{"compound": "bare Co(0001)", "system": "reaction Ru(EtCp)2 → Ru(EtCp)* + EtCp* (Ru(EtCp)2 = bis(ethylcyclopentadienyl)ruthenium) at a full inhibitor layer of bis(dimethylamino)dimethylsilane (bound by SiMe2(NMe2)2 → SiC6H17N2* + ½ H2; 0.7 per nm²), 1.47 nm² cell, gas at 10 Pa", "method": "transition-state theory on rev-vdW-DF2//r2SCAN+rVV10", "remark": "not checked against measurements; from a constrained structure, not a true saddle; the inhibitors move aside, over an unknown barrier; with estimated vibrations", "log10 of the site-normalized net reaction rate in s⁻¹ at 150 °C, with competing channels neglected": 4.1, "log10 of the site-normalized net reaction rate in s⁻¹ at 250 °C, with competing channels neglected": 3.7, "log10 of the site-normalized net reaction rate in s⁻¹ at 350 °C, with competing channels neglected": 2.7}
{"compound": "beta-Ga2O3", "space_group": "C2/m", "system": "gallium vacancy, charge +2, spin 3/2, on the Ga site with 4 O at a mean 1.84 Å, about C1 symmetry, nucleus: O with 1 O at 1.31 Å and 2 Ga at 2.01 to 2.22 Å, 5.48 Å from the atom with the most spin", "method": "DD-PBE0 on HSE06 geometries", "remark": "a lower, rearranged state exists; the state is in doubt; the ground state is unsure", "isotropic ¹⁷O HFCC [MHz]": -12.5, "anisotropic part b of the ¹⁷O hyperfine interaction (A∥ = a_iso + 2b) [MHz]": -20.9, "¹⁷O quadrupolar coupling constant C_Q [MHz]": -13.7, "atomic spin population (Voronoi partitioning) [electrons]": 0.344}
{"compound": "H-transfer step from adsorbed CH3C(CH2)(CH3)NH2 to the Cu(111) surface, CH3C(CH2)(CH3)NH2* → CH3C(CH)(CH3)NH2* + H*", "method": "optB88-vdW//rev-vdW-DF2", "remark": "not checked against measurements", "reaction energy with each species adsorbed separately [eV]": 0.71}
{"compound": "amorphous SiO2 with 4.1 OH/nm²", "system": "reaction [C4H7O2]* + Mo(CO)6 → [C4H7O2]Mo(CO)5* + CO at a full inhibitor layer of butanoic acid (bound by nPrCOOH + OH* → C4H7O2* + H2O; 3.4 per nm²), 1.45 nm² surface unit cell", "method": "ωB97M-V//r2SCAN+rVV10", "remark": "not checked against measurements; one patch of a glass that a learned potential made; the separated products may be too high; the slab has a lower form", "reaction energy from the separated reactants to the separated products [eV]": 0.18}
{"compound": "L12 Al3Sc", "space_group": "Pm-3m", "system": "Al on Sc's site", "method": "DFT (r2SCAN)", "remark": "not checked against measurements", "V_rel [Å³]": -0.7, "dE_f/dε for biaxial strain in the (001) plane, tension positive [meV/%]": 7, "strain derivative of the defect formation energy under uniaxial tension along [100] [meV/%]": 3}
{"compound": "3C-SiC (F-43m) with Bi on 1.56% of the C sites (7.6×10²⁰ cm⁻³)", "system": "periodic array of neutral dopants, at the undoped r2SCAN lattice", "method": "DFT (r2SCAN)", "remark": "not checked against measurements", "spin-orbit correction to the Fermi energy measured from the conduction band minimum of the undoped host with rigid bands at the same electron density [eV]": 0.000}
{"compound": "the gas-phase dissociative electron attachment e⁻ + TiCl2(OMe)2 → TiCl(OMe)2 + Cl⁻", "method": "ωB97M-V//ωB97X-D3(BJ)", "remark": "not checked against measurements", "thermochemical onset at 0 K [eV]": 0.38}
{"compound": "TS for inward diffusion of C at Nb(110)", "system": "1.6 C/nm², most stable subsurface site at depth ≤ 2.15 Å ↔ most stable site at depth 2.15–4.3 Å", "method": "rev-vdW-DF2", "maximal displacement magnitude among host atoms [Å]": 0.32, "host deformation energy [eV]": 1.05}
{"compound": "amorphous HfO2 with 6.7 OH per nm²", "system": "reaction O-H* + HfCp2Me2 → O-Hf(C5H5)2Me* + CH4 (HfCp2Me2 = bis(cyclopentadienyl)dimethylhafnium), 1.19 nm² cell, gas at 10 Pa", "method": "transition-state theory on rev-vdW-DF2//r2SCAN+rVV10", "remark": "this method missed its lab check on sticking probabilities; one patch of a glass that a learned potential made", "log10 of the site-normalized net reaction rate in s⁻¹ at 150 °C, with competing channels neglected": 0.4, "log10 of the site-normalized net reaction rate in s⁻¹ at 250 °C, with competing channels neglected": -0.2, "log10 of the site-normalized net reaction rate in s⁻¹ at 350 °C, with competing channels neglected": -0.6, "log10 of the site-normalized net reaction rate in s⁻¹ at 450 °C, with competing channels neglected": -0.9}
{"compound": "H at an interstitial site in amorphous In-Ga-Zn oxide (In:Ga:Zn = 2:1:3 at. ratio)", "system": "162-atom supercell, sample 4", "method": "DFT (r2SCAN)", "remark": "a learned potential made the glass; not checked against measurements", "average site energy over all O sites, referenced to the lowest-energy configuration found, q = +1 [eV]": 0.90, "standard deviation of the energy over all O sites, charge +1 [eV]": 0.39}
{"compound": "gas-phase reaction V(NtBu)Et3 → V(NtBu)Et2 + Et", "method": "ωB97M(2)//PBE0-D3(BJ)", "bond dissociation enthalpy (BDE) at 298 K [kJ/mol]": 239.6}
{"compound": "Σ67 (337)[1-10] symmetric tilt grain boundary in rock-salt TiN", "method": "r2SCAN + Landauer transport", "remark": "this method missed its lab check on pure metals' clean boundaries", "AR [fΩ m²]": 1.68, "average electron reflection coefficient [%]": 68.0, "ballistic Landauer conductance per unit area [×10¹⁵ S/m²]": 0.4051}
{"compound": "(2×2) phase of fcc-site O on Ir(111) at 1/4 ML coverage", "system": "surface Ir atom (bonded to 9 Ir, and to O of the adsorbate; 1.2 Å below the adsorbate-free surface's top heavy atom) beside intact adsorbed SiMe3(OMe), adsorption density 0.98 nm⁻²", "method": "r2SCAN on r2SCAN+rVV10 geometries", "remark": "a bond of the surface opens", "ground-state QTAIM charge of Ir [e]": 0.11, "Bader charge of Ir with the core hole (hole charge included) [e]": -0.06}
{"compound": "Re(0001) with 1.0 Br per nm² on its terrace", "system": "etch step *ReBr + *Br → ReBr2(g) (the Re is an adatom, and takes Br from the terrace), 1.05 nm² cell", "method": "transition-state theory on r2SCAN+rVV10", "remark": "not checked against measurements; a higher saddle may lie on the way; the products lie above the transition state", "log10 of the first-order rate constant k (s⁻¹) for crossing the barrier at 25 °C": -0.5, "log10 of the first-order rate constant k (s⁻¹) for crossing the barrier at 250 °C": 5.2, "log10 of the first-order rate constant k (s⁻¹) for crossing the barrier at 600 °C": 8.2}
{"compound": "C54 TiSi2(001) / fcc Rh(111) junction", "system": "listed from the bottom up, matched at 1:3 surface cells, strained by up to 1.3%, close-packed rows parallel, with a the shortest axis and c the longest", "method": "LAK + Landauer transport", "remark": "the same calculation in r2SCAN missed its lab check on sharp joins of pure metals; an idealized interface", "AR [fΩ m²]": 1.37, "⟨R⟩ for electrons incident from the bottom TiSi2 [%]": 27.4, "mean electron reflectance for downward incidence from the upper Rh [%]": 82.0, "ballistic Landauer conductance per unit area [×10¹⁵ S/m²]": 0.4002}
{"compound": "pair of neutral Ar and Lu atoms in vacuum", "system": "lowest state found, impact parameter b = 0, vs. E_cm", "method": "scalar-relativistic LDA", "remark": "not checked against measurements", "apsis of the collision at 1000 eV [Å]": 0.588, "apsis of the collision at 3000 eV [Å]": 0.4185}
{"compound": "pair of neutral Zr and Re atoms in vacuum", "system": "lowest-energy electronic solution found", "method": "scalar-relativistic r2SCAN", "splitting between the two lowest-energy electron configurations found (R = 0.35 Å) [eV]": 0.19, "splitting between the two lowest-energy electron configurations found (R = 0.4 Å) [eV]": 0.96, "splitting between the two lowest-energy electron configurations found (R = 0.45 Å) [eV]": 0.08, "splitting between the two lowest-energy electron configurations found (R = 0.5 Å) [eV]": 0.14, "splitting between the two lowest-energy electron configurations found (R = 0.6 Å) [eV]": 0.35, "splitting between the two lowest-energy electron configurations found (R = 0.7 Å) [eV]": 0.59}
{"compound": "a free-standing (100) film of 8 cation layers cut from antipolar orthorhombic (Pbca) Hf0.5Zr0.5O2", "system": "indexed on a 10.0 × 5.2 × 5.1 Å cell, Hf and Zr in alternate planes, bare", "method": "r2SCAN+rVV10", "remark": "not checked against measurements", "σ_surf along the 5.06 Å cell vector (tension-positive convention) [N/m]": -2.35, "surface stress perpendicular to the 5.06 Å cell edge (tensile positive) [N/m]": 0.77, "shear surface stress abs(f_12) (axis 1 along the 5.06 Å lattice vector) [N/m]": 0.11}
{"compound": "gas-phase dissociative electron attachment e⁻ + InMe2Br → InMe2⁻ + Br", "method": "r2SCAN-D4//ωB97X-D3(BJ)", "remark": "not checked against measurements", "thermochemical onset at 0 K [eV]": 2.63}
{"compound": "atomic Ru adsorbed on Al-terminated RuAl(100) precovered with 9.3 Al per nm²", "system": "1.07 nm² cell", "method": "rev-vdW-DF2", "remark": "this method missed its lab check on clean surfaces", "formation energy against Ru(s) [eV]": -0.27, "change in E_ads with respect to the pristine surface (positive = less strongly bound) [eV]": -1.80}
{"compound": "gaseous Rh(allyl)(CO)2", "method": "PBE0-D3(BJ)", "magnitude of the dipole moment [D]": 2.30, "highest occupied molecular orbital eigenvalue, ε_HOMO [eV]": -6.64, "calculated H-L gap [eV]": 4.95, "ZPE [kJ/mol]": 229.6, "standard molar entropy at 298 K [J/(mol K)]": 391, "harmonic frequency of the strongest IR band [cm^-1]": 2104}
{"compound": "SiO2 glass with six Si atoms per OH group (represented by Si36O75H6)", "system": "reaction Si-O + HF → Si-F + H-O of one molecule with one Si-O bond, in the activated complex for reaction at Si in 4-fold O coordination, cleaving a typical 1.62 Å bond to O that links 2 Si at an angle of 131°", "method": "r2SCAN+rVV10", "remark": "the glass is a bond-switching model; the attacked bond doesn't fully break", "Bader charge on the attacked Si atom [e]": 3.27, "AIM charge on the departing oxygen atom [e]": -1.56, "Bader charge of the molecule-derived F [e]": -0.81, "Bader charge q(H) of the transferred atom [e]": 0.69}
{"compound": "reaction Ru(cymene)(chd)* → Ru(cymene)* + chd* on Ru(0001) precovered with 5.0 H per nm²", "system": "1.59 nm² cell, chd: 1,3-cyclohexadiene, cymene: p-cymene", "method": "harmonic transition-state theory on optB88-vdW//rev-vdW-DF2", "remark": "the same calculation in rev-vdW-DF2 missed its lab check on clean surfaces' barriers; the search may have missed a lower arrangement of the layer; the path may rise further; only an estimate, as no saddle converged; may be too fast, as any rise to the separated fragments isn't counted", "lg(k_fwd/s⁻¹) at 200 °C": 1.5, "lg(k_fwd/s⁻¹) at 300 °C": 3.4, "lg(k_fwd/s⁻¹) at 400 °C": 4.8}
{"compound": "the gas-phase reaction Bi(NMe2)3 + HF → BiF(NMe2)2 + HNMe2", "method": "r2SCAN-D4//PBE0-D3(BJ)", "remark": "not checked against measurements; the saddle lies below the separated products; the reactants first form a complex; the barrier from the reactants' complex may be much higher", "apparent enthalpy barrier of the single step at 298 K, relative to infinitely separated reactants [kJ/mol]": -75.6}
{"compound": "polar orthorhombic (Pca21) HfO2 with B on 12.5% of the cation sites and compensating vacancies on 3.12% of the O sites", "system": "stress-free, one quasi-random Hf28B4O62 cell, lowest unconstrained path found for polarization reversal in 32 formula units", "method": "DFT (r2SCAN)", "remark": "not checked against measurements; the saddle is unconfirmed", "ferroelectric switching energy barrier [meV per formula unit]": 43.8}
{"compound": "Si:N (Fd-3m, [N] = 9.2×10²⁰ cm⁻³, 1.85% of Si sites)", "system": "periodic impurity array (q = 0), undoped r2SCAN latt. params., site sym. 3m, w/o SOC", "method": "TASK on r2SCAN geometries", "remark": "not checked against measurements; another form is close in energy, and other methods may prefer it", "energy shift on doping of the lowest component of the split valence band maximum in the minority-spin channel [eV]": -0.057, "minority-spin spectral weight of the lowest level of the split valence band edge [%]": 61, "doping-induced shift of the second-lowest level of the split valence band edge (minority spin) [eV]": 0.002, "minority-spin spectral weight of the second-lowest level of the split valence band edge [%]": 27}
{"compound": "amorphous indium gallium zinc oxide with an atomic ratio of In:Ga:Zn = 1:3:2", "system": "Ga atom (bonded to 4 O; 3.06 Å from the defect) at an O vacancy holding two H (charge +2; as one H on metal and a hydroxyl; the missing O was bonded to 2 Ga and 1 Zn; nearest metals Ga at 1.7 Å, Zn at 1.9 Å, Ga at 2.5 Å, Ga at 3.1 Å and In at 3.5 Å)", "method": "LAK on r2SCAN geometries", "remark": "such values missed their lab check; a learned potential made the glass", "⁷¹Ga quadrupolar coupling constant C_Q [MHz]": 12.7}
{"compound": "one H substituting for O in amorphous In-Ga-Zn oxide (In:Ga:Zn = 1:1:4)", "method": "DFT (r2SCAN)", "remark": "a learned potential made the glass; not checked against measurements; in r2SCAN it would probably ionise first at some sites", "standard deviation among sites of the lowest single-hop barrier for hydrogen hopping from a metal to a hydroxyl, charge state +1 [eV]": 0.16, "standard deviation of the easiest single hop's barrier height over sites, for H hopping from metal to metal in charge state +1 [eV]": 0.63}
{"compound": "adlayer of RuCp on Ru/Si-terminated CsCl-type RuSi(110)", "system": "0.97 nm² surface supercell", "method": "rev-vdW-DF2", "remark": "not checked against measurements; at best metastable in rev-vdW-DF2; a forced packing, past saturation", "mean formation energy per adsorbate at 5.1 per nm², against Ru(s), CH4(g) and H2(g) [eV]": 6.60}
{"compound": "interstitial O2 in amorphous In-Ga-O (In:Ga = 1:5)", "system": "cavity-adjacent position occupied in the 0 charge state by spin-triplet O2, with a 2.34 Å Ga–O bond and the second O uncoordinated by metal", "method": "DFT (r2SCAN)", "remark": "a learned potential made the glass; not checked against measurements, and a related check on crystals missed; one site in one model", "effective correlation energy U_eff [eV]": 0.57}
{"compound": "gaseous Mo(MeCp)(CO)2(NO)", "system": "name: dicarbonyl(methylcyclopentadienyl)(nitrosyl)molybdenum", "method": "ωB97X-D3(BJ)", "Hirshfeld charge of the molybdenum atom [e]": 0.35, "net Hirshfeld charge on the C₅H₄Me ligand [e]": -0.01, "Hirshfeld fragment charge of each CO ligand [e]": -0.08, "Hirshfeld charge on the nitrosyl ligand [e]": -0.20}
{"compound": "reaction Mo(PhEt)* → Mo* + PhEt* on Mo(111)", "system": "PhEt: ethylbenzene", "method": "RPBE//rev-vdW-DF2", "remark": "this method puts whole depositions too far uphill", "reaction energy with each species adsorbed separately [eV]": 1.09}